r²SCAN-D4//ωB97X-D3(BJ) run on reaction MoCl2(g) + e⁻ → MoCl(g) + Cl⁻(g) (remark: not checked against measurements) finished: thermochemical threshold energy at 0 K = 0.39 eV
HSE06-D3(BJ)//r²SCAN+rVV10 run on amorphous Si2N2O with surface concentrations [NH2] = 1.7 nm⁻², [OH] = 3.4 nm⁻² and [NH] = 3.4 nm⁻², etch step (*NH)2(*O)SiF + HF(g) + H2O(g) → (*NH)(*O)SiF2 + *NH2 + H2O(g) (HF breaking the Si-N back bond, with H2O as the proton's relay), cleaving the 1.71 Å bond of the Si initially bound to F, O, N and N at 1.59, 1.64, 1.69 and 1.71 Å, respectively, 1.18 nm² slab cell (remark: one patch of a glass that a learned potential made; one site of one small amorphous model; the surface is metastable, as it has a lower form) finished: theoretical gap of the thin slab with its surface states (before the step) = 5.19 eV, highest occupied level of the slab (before the step, relative to vacuum) = -6.20 eV, lowest unoccupied level of the slab (before the step, relative to vacuum) = -1.02 eV, theoretical gap of the thin slab with its surface states (at the transition state) = 5.17 eV
ωB97M-V//r²SCAN+rVV10 run on trifluoroacetylacetone (enol) adsorbed on fluorinated monoclinic HfO2(-111), with 18.3 F per nm², undissociated, 0.76 molecules/nm² (remark: not checked against measurements; the surface is metastable, as it has a lower form; a bond of the surface opens) finished: adsorption energy (negative if bound) = -1.35 eV
DFT-r2SCAN run on amorphous InGaZnO_x (In/Ga/Zn molar ratio 1/4/1), O atom (bonded to 1 In and 2 Ga; 2.83 Å from the defect) at an O vacancy (charge +2; the missing O was bonded to 1 In and 2 Ga; nearest metals Ga at 2.4 Å, In at 2.5 Å, Ga at 2.9 Å, Ga at 2.9 Å and Ga at 3.3 Å) (remark: such values missed their lab check; a learned potential made the glass) finished: quadrupole coupling C_Q of ¹⁷O = 4.58 MHz, field-gradient asymmetry η = 0.42
r²SCAN-D4/SMD//B3LYP-D4 run on the aqueous reaction HF + H16O2Si10 (SMILES O[Si]1(O)[SiH]2[SiH2][SiH]3[SiH2][SiH]([SiH2]2)[SiH2][SiH]1[SiH2]3) → H17FO2Si10 (SMILES O[Si](O)(F)[SiH]1[SiH2][SiH]2[SiH2][SiH2][SiH2][SiH]([SiH2]2)[SiH2]1), undissociated molecules at 1 mol/L in pure water, no explicit solvent (remark: checked against only a few measurements; the continuum hydrates HF too weakly) finished: Gibbs energy of reaction at 25 °C = -109.1 kJ/mol
DFT-HSE06 run on substitutional defect Pd_Te in an unsupported 2H-MoTe2 sheet one monolayer thick (remark: such sites, shapes and spins missed their lab check) finished: net spin moment (charge +1) = 1 μB, distance from the Pd atom to its nearest neighbour, Mo (charge +1) = 2.65 Å, Bader charge of the Pd atom (charge +1) = -0.37 e, net spin moment (charge 0) = 0.0 μB, distance from the Pd atom to its nearest neighbour, Mo (charge 0) = 2.68 Å, Bader charge of the Pd atom (charge 0) = -0.37 e
DFT-r2SCAN run on amorphous In-Zn oxide (In:Zn = 1:2), O atom (bonded to 2 In and 2 Zn at 1.92 to 2.16 Å), defect-free, quenched sample 1 (remark: such values missed their lab check; a learned potential made the glass) finished: quadrupole coupling C_Q of ¹⁷O = 1.93 MHz, field-gradient asymmetry η = 0.59
ωB97M-V//r²SCAN+rVV10 run on SiH2Cl2 adsorbed on the hydroxylated α-Al2O3 (0001) surface (15.3 bridging OH nm⁻²), undissociated, 0.73 molecules/nm² (remark: not checked against measurements; a bond of the surface opens) finished: adsorption energy (negative if bound) = -0.55 eV
r²SCAN+rVV10 run on PhSH adsorbed on bare monoclinic WO3(001), undissociated, 0.92 molecules/nm² (remark: not checked against measurements) finished: adsorption energy (negative if bound) = -1.08 eV
HSE06-D3(BJ)//r²SCAN+rVV10 run on hydroxylated (101) surface of α-cristobalite SiO2 with 4.9 single silanol groups nm⁻², etch step (*O)3Si(OH) + HCl(g) → (*O)2SiCl(OH) + *OH (HCl breaking the Si-O back bond), A = 1.63 nm² per surface cell (remark: not checked against measurements) finished: adsorption energy before reaction (negative if bound) = -0.44 eV, reaction energy (from the separated reactants to the product) = 0.82 eV, reaction energy (from the separated reactants to the product, at the best site found) = 0.03 eV
RPBE run on Bi substituting for Al at the Σ7 (321)[-111] symmetric tilt grain boundary in fcc Al, one Bi atom per 0.30 nm² of boundary, pulled along its normal at 0 K with the lateral lattice held, 52-site bicrystal 4.9 Å across at its narrowest with boundaries 14 Å apart (remark: not checked against measurements) finished: last normal stress before it first gives way = 3.6 GPa
transition-state theory on ωB97M-V//r²SCAN+rVV10 run on (OH + H)/Si(100)-(2×1) (1 OH and 1 H per dimer, all OH on the same side of the row), reaction OH* + BuSH → SBu* + H2O (BuSH = butanethiol), cell footprint 1.18 nm², gas pressure set to 10 Pa (remark: r2SCAN+rVV10 missed its lab check on sticking probabilities) finished: log10 of the net rate per site in s⁻¹, ignoring competing reactions (150 °C) = -8.8, log10 of the net rate per site in s⁻¹, ignoring competing reactions (250 °C) = -7.5, log10 of the net rate per site in s⁻¹, ignoring competing reactions (350 °C) = -6.5, log10 of the net rate per site in s⁻¹, ignoring competing reactions (450 °C) = -5.9